Computed values

formula, symmetry, system, method, lattice thermal conductivity (a) [W/(m K)], lattice thermal conductivity (b) [W/(m K)], lattice thermal conductivity (c) [W/(m K)]
MnPO4·H2O, No. 15, 300 K, r2SCAN+U, 9.4, 9.6, 6.6